* α-cristobalite SiO$_2$(101) with a single-silanol density of 4.9 nm⁻², band of the O-H stretch of hydrogen-bonded OH bonded to Si (the lower in wavenumber of 2 such; one mode per cell) at the reacting site before the step O-Hf(C5H5)(NMe2)2* → O-HfH(C5H5)(NMe2)* + MeN=CH2 (earlier: HfCp(NMe2)3 binds at O-H and loses NMe2 as HNMe2), cell area 1.6 nm²: PBEsol (remark: such values missed their lab check in r2SCAN+rVV10) harmonic vibrational wavenumber ν̃ 1559 cm-1
* clean 2×1-reconstructed Si(001) surface, band of the Sn-H stretch of SnH3 bonded to Si (the higher in wavenumber of 2 such; one mode per cell) at the reacting site after the step SnH4(g) → SnH3* + H* (at the two atoms of one dimer (bare Si and bare Si)), cell area 2.4 nm²: r2SCAN+rVV10 (remark: the product may have lower forms) harmonic vibrational wavenumber ν̃ 1910 cm-1, ν$_{anh}$ (Morse estimate) 1846 cm-1, harmonic frequency with H replaced by D 1355 cm-1